Computed values

When LiPt2Y (#139) is calculated with PET-OMAD-S (machine-learned potential), the incompressibility is 114 GPa. We ran BEEF-vdW on AuKCs3Cl3 (#123) and found that its incompressibility is 11 GPa.